Simulation summary

With DFT-r2SCAN, we obtain for a Ga atom (bonded to 4 O at 1.85 to 1.92 Å) in amorphous In-Ga oxide (In:Ga = 2:1) (defect-free, quenched sample 5) (remark: such values missed their lab check; a learned potential made the glass) a nuclear quadrupole coupling constant C_Q of ⁷¹Ga of 18.7 MHz and an EFG asymmetry parameter η of 0.42.

Calculations on the band of the bend of NH bonded to two Si (mixed with the torsion of NH2 bonded to Si; the 3rd highest in wavenumber of 3 such; one mode per cell) at the reacting site before the step N-HfCl3* + NH3 → N-HfCl2(NH2)* + HCl (earlier: HfCl4 binds at N-H and loses Cl as HCl) on β-Si₃N₄(0001) covered with NH₂ (6.0 nm⁻²) and NH (6.0 nm⁻²) (1.5 nm² cell) with DFT-PBEsol (remark: not checked against measurements) yield an out-of-plane IR intensity per cell of 0.0 km/mol.